Computed values

CsScSe2 [R-3m]; SevenNet-l3i5 (machine-learned potential); Hill shear modulus 19.44 GPa; VRH-averaged elastic modulus E 49.61 GPa; stiffness matrix element C11 63.39 GPa; stiffness matrix element C12 22.33 GPa; stiffness matrix element C13 22.66 GPa; stiffness matrix element C33 70.33 GPa